Formula, Symmetry, Functional, ion-clamped dielectric constant (r²SCAN)
monoclinic KCuAu2S2, P21/m, r²SCAN, 5.80
PbO, P4/nmm, r²SCAN, 5.56
monoclinic KAsH2, Cm, r²SCAN, 3.38
orthorhombic HgSnS3, C2221, r²SCAN, 6.31
Cd3ZnGe4O12, R3, r²SCAN, 4.16
cubic CsAu, Pm-3m, r²SCAN, 5.49
tetragonal Ba2ScHO3, I4mm, r²SCAN, 4.08
trigonal CaZn2N2, P-3m1, r²SCAN, 7.01
tetragonal NaGaTe2, I-42d, r²SCAN, 6.15
monoclinic Ba2LaNbO6, C2/m, r²SCAN, 4.49
tetragonal ordered Hg0.5Zn0.5Cl2, P-42c, r²SCAN, 3.30
K2Ga2As2O7, P-3m1, r²SCAN, 2.85
tetragonal BaC4O4, I-4m2, r²SCAN, 2.76
Cs2O, P-3m1, r²SCAN, 4.09
hexagonal Ba3(BO3)(PO4), P63mc, r²SCAN, 2.99
Ba2PI, P-3m1, r²SCAN, 5.37
tetragonal LiCuGa2Te4, I-4, r²SCAN, 8.83
triclinic PbBiHg2F7, P1, r²SCAN, 3.09
monoclinic Na2AgSbS3, P21/m, r²SCAN, 5.24
petedunnite (CaZnSi2O6), C2/c, r²SCAN, 3.06
rhombohedral ordered Ba0.5Ca0.5CO3, R-3, r²SCAN, 2.64
RbW2SbO8, Cc, r²SCAN, 4.74
FrHBr2, C2/m, r²SCAN, 2.87
rhombohedral TlIn(BO3)2, R-3, r²SCAN, 3.88
monoclinic BiNbO4, C2/c, r²SCAN, 6.15
orthorhombic Na9H4F5, Pmmn, r²SCAN, 2.23
TlF-I, -, r²SCAN, 4.09
trigonal CdAlSbTe, P3m1, r²SCAN, 8.79
rhombohedral CdSnO3, -, r²SCAN, 4.30
monoclinic Cd2Ge3O8, C2/m, r²SCAN, 3.85
RbI2Cl, R3m, r²SCAN, 3.71
monoclinic Cs2(HF2)Br, C2/m, r²SCAN, 2.56